{"compound": "Mg3ZnSi2O8", "space_group": "R-3m", "method": "DFT-PBE", "remark": "doubtful", "hole mass (harmonic mean over directions) [m_e]": 1.415}